{"compound": "CePmCl5", "space_group": "P21/m", "method": "r2SCAN+U", "electrons per atom (filled shells, Ce 5d)": 1.4, "electrons per atom (filled shells, Ce 4f)": 1.3, "band centre from the valence band top (filled shells, Ce 4f) [eV]": -1.11, "electrons per atom (filled shells, Pm 5d)": 1.6, "band centre from the valence band top (filled shells, Pm 5d) [eV]": -4.41, "electrons per atom (filled shells, Cl 3p)": 5.4}
{"compound": "Zr4RhCu", "space_group": "Cmmm", "method": "r2SCAN meta-GGA", "electrons per atom (filled shells, Zr 4d)": 3.1, "band centre from the Fermi level (filled shells, Zr 4d) [eV]": -1.75, "electrons per atom (filled shells, Rh 4d)": 8.3, "band centre from the Fermi level (filled shells, Rh 4d) [eV]": -3.07, "electrons per atom (filled shells, Cu 3d)": 9.7, "band centre from the Fermi level (filled shells, Cu 3d) [eV]": -3.44}
{"compound": "YCu2Zn2", "space_group": "P4/nmm", "method": "r2SCAN meta-GGA", "electrons per atom (filled shells, Y 4d)": 2.4, "band centre from the Fermi level (filled shells, Y 4d) [eV]": -2.21, "electrons per atom (filled shells, Cu 3d)": 9.8, "band centre from the Fermi level (filled shells, Cu 3d) [eV]": -3.20, "electrons per atom (filled shells, Zn 3d)": 10, "band centre from the Fermi level (filled shells, Zn 3d) [eV]": -7.41}
{"compound": "MnFe", "space_group": "Pmma", "method": "r2SCAN meta-GGA", "electrons per atom (filled shells, Mn 3d)": 5.6, "band centre from the Fermi level (filled shells, Mn 3d) [eV]": -3.00, "electrons per atom (filled shells, Fe 3d)": 6.8, "band centre from the Fermi level (filled shells, Fe 3d) [eV]": -2.68}
{"compound": "PtAu2In6", "space_group": "Immm", "method": "r2SCAN meta-GGA", "electrons per atom (filled shells, In 5p)": 2.0, "band centre from the Fermi level (filled shells, In 5p) [eV]": -3.60}
{"compound": "CaYPtSi3", "space_group": "Imm2", "method": "r2SCAN meta-GGA", "electrons per atom (filled shells, Y 4d)": 2.2, "band centre from the Fermi level (filled shells, Y 4d) [eV]": -2.64, "electrons per atom (filled shells, Pt 5d)": 9.1, "band centre from the Fermi level (filled shells, Pt 5d) [eV]": -3.82, "electrons per atom (filled shells, Si 3p)": 3.1, "band centre from the Fermi level (filled shells, Si 3p) [eV]": -3.58}
{"compound": "C12H12CdI2N2", "space_group": "C2/c", "method": "r2SCAN+rVV10", "electrons per atom (filled shells, C 2p)": 2.8, "band centre from the valence band top (filled shells, C 2p) [eV]": -5.11, "electrons per atom (filled shells, I 5p)": 5.6, "band centre from the valence band top (filled shells, I 5p) [eV]": -0.74}
{"compound": "Ti4ZnN2", "space_group": "Cmcm", "method": "r2SCAN meta-GGA", "electrons per atom (filled shells, Ti 3d)": 2.8, "band centre from the Fermi level (filled shells, Ti 3d) [eV]": -2.27, "electrons per atom (filled shells, Zn 3d)": 9.9, "band centre from the Fermi level (filled shells, Zn 3d) [eV]": -7.47, "electrons per atom (filled shells, N 2p)": 4.2, "band centre from the Fermi level (filled shells, N 2p) [eV]": -5.18}
{"compound": "CaLaPd2Zn2", "space_group": "P-3m1", "method": "r2SCAN meta-GGA", "electrons per atom (filled shells, La 5d)": 2.3, "band centre from the Fermi level (filled shells, La 5d) [eV]": -2.29, "electrons per atom (filled shells, La 4f)": 0.2, "band centre from the Fermi level (filled shells, La 4f) [eV]": -2.02, "electrons per atom (filled shells, Pd 4d)": 9.5, "band centre from the Fermi level (filled shells, Pd 4d) [eV]": -3.15}
{"compound": "C24H24BN", "space_group": "I-42m", "method": "r2SCAN+rVV10", "electrons per atom (filled shells, N 2p)": 4.2, "band centre from the valence band top (filled shells, N 2p) [eV]": -8.56}
{"compound": "La2ScPt3Al4", "space_group": "P-4m2", "method": "r2SCAN meta-GGA", "electrons per atom (filled shells, Pt 5d)": 9.0, "band centre from the Fermi level (filled shells, Pt 5d) [eV]": -3.67, "electrons per atom (filled shells, Al 3p)": 2.2, "band centre from the Fermi level (filled shells, Al 3p) [eV]": -2.74}
{"compound": "RhPtGa3", "space_group": "Immm", "method": "r2SCAN meta-GGA", "electrons per atom (filled shells, Ga 4p)": 2.0, "band centre from the Fermi level (filled shells, Ga 4p) [eV]": -4.16}
{"compound": "BaPd4CuSb2", "space_group": "R-3m", "method": "r2SCAN meta-GGA", "electrons per atom (filled shells, Sb 5s)": 1.6, "band centre from the Fermi level (filled shells, Sb 5s) [eV]": -9.96, "electrons per atom (filled shells, Sb 5p)": 3.6, "band centre from the Fermi level (filled shells, Sb 5p) [eV]": -3.60}
{"compound": "YbCd(OH)2Br2", "space_group": "P3m1", "method": "r2SCAN+rVV10", "electrons per atom (filled shells, O 2p)": 5.0, "band centre from the Fermi level (filled shells, O 2p) [eV]": -6.75, "electrons per atom (filled shells, H 1s)": 0.3, "band centre from the Fermi level (filled shells, H 1s) [eV]": -9.18, "electrons per atom (filled shells, Br 4p)": 5.5, "band centre from the Fermi level (filled shells, Br 4p) [eV]": -5.05}
{"compound": "C12H28Br12Cu6N4Pb", "space_group": "R-3", "method": "r2SCAN+rVV10", "electrons per atom (filled shells, Pb 6p)": 1.1, "band centre from the valence band top (filled shells, Pb 6p) [eV]": -3.53, "electrons per atom (filled shells, Cu 3d)": 9.9, "band centre from the valence band top (filled shells, Cu 3d) [eV]": -1.04, "electrons per atom (filled shells, C 2p)": 2.8, "band centre from the valence band top (filled shells, C 2p) [eV]": -7.16}
{"compound": "Cr3CoRh4", "space_group": "I4/mmm", "method": "r2SCAN meta-GGA", "electrons per atom (filled shells, Cr 3d)": 4.9, "band centre from the Fermi level (filled shells, Cr 3d) [eV]": -2.07, "electrons per atom (filled shells, Co 3d)": 7.6, "band centre from the Fermi level (filled shells, Co 3d) [eV]": -3.13, "electrons per atom (filled shells, Rh 4d)": 8.3, "band centre from the Fermi level (filled shells, Rh 4d) [eV]": -2.93}